First-principles data

When orthorhombic AgAuSn4 in Imma, #74 is calculated with r2SCAN (remark: doubtful: the cells may differ in a second way, such as a distortion that only some of them made, so their differences needn't come from the stated change), the energy relative to the P4/mmm order is -3.638 meV/atom.
When a nanosheet of ordered GeS1.5Te0.5 (+0.8% biaxial strain in its plane) is calculated with HSE06, the density of states within about 0.2 eV of the Fermi level is 0.163 states/eV per atom.
We ran HSE06 on monoclinic I5TlZn2 in C2, #5 (on the lattice of CsZn2I5) and found that its electron effective mass is 0.85 electron masses.
We ran rVV10 on C16H4Cl4N4 in P-1 (at 4 GPa) and found that its electron effective mass is 1.20 electron masses.
We ran r2SCAN on tetragonal MnRhZr4 in I422, #97 and found that its density is 7.381 g/cm³, its mean distance to the nearest neighbour is 2.756 Å, its lattice constant a is 6.347 Å, its lattice constant c is 5.838 Å and its mean distance from the Mn site to its 10 nearest neighbours is 2.788 Å.
When monoclinic C3HClTe3 in P2_1/c, #14 is calculated with DSH, the calculated smallest direct gap is 1.971 eV.
We ran BLYP on tetragonal CPb6Si3 in I-4m2, #119 (remark: doubtful: it includes the strain energy of another functional's geometry) and found that its formation energy is 0.52 eV per atom.
We ran HSE06 on Ba2LaRuO6 in R-3 (+0.8% uniaxial strain along [1-100]) and found that its lattice constant c is 14.67 Å, its density is 6.528 g/cm³, its mean distance to the nearest neighbour is 2.153 Å, its shortest distance from O to its first shell of neighbours is 1.950 Å, its longest distance from O to its first shell of neighbours is 1.952 Å and its mean transverse strain is -0.332 %.
When monoclinic Mg5S2SeTe2 in C2/m, #12 is calculated with r2SCAN, the mean distance from the Mg site to its 6 nearest neighbours is 2.790 Å.
We ran MACE-MPA-0 (machine-learned potential) on rhombohedral Bi2O6PdSr in R3, #146 (remark: doubtful: the cell is unstable against strain in DFT) and found that its elastic constant C44 is 33.46 GPa, its Poisson's ratio (Hill average) is 0.412, its longitudinal speed of sound in a polycrystal is 3.905 km/s, its transverse speed of sound in a polycrystal is 1.509 km/s and its elastic Debye temperature is 204.3 K.
When rhombohedral HgSSeZn in R3m, #160 (-3% biaxial strain in the (0001) plane) is calculated with LDA, the volume is 22.3 Å³ per atom.
When orthorhombic Au3Mo2Ni3 in Pmmn, #59 is calculated with MACE-MPA-0 (machine-learned potential), the bulk modulus is 206 GPa.
We ran HSE06 on Cu2B2S3Se in C2 (C2 order with 42% unlike pairs) and found that its density is 4.546 g/cm³, its mean distance to the nearest neighbour is 2.040 Å, its lattice constant a is 7.214 Å, its lattice constant b is 9.087 Å, its lattice constant c is 7.219 Å and its β of the conventional cell is 91.14 °.
When monoclinic Pd7Ti2 in C2/m, #12 is calculated with LDA (remark: doubtful: it includes the strain energy of another functional's geometry), the formation energy is -0.33 eV per atom.
When rhombohedral HgLi2MgN2 in R3m, #160 is calculated with PBEsol, the elastic constant C44 is 71.57 GPa, the Poisson's ratio (Hill average) is 0.284, the longitudinal speed of sound in a polycrystal is 4.974 km/s, the transverse speed of sound in a polycrystal is 2.733 km/s and the elastic Debye temperature is 400.4 K.
When monoclinic Al3Ga2O8 in C2/m, #12 (-0.5% uniaxial strain along [100]) is calculated with r2SCAN, the longest distance from Al to its first shell of neighbours is 1.955 Å and the mean transverse strain is 0.162 %.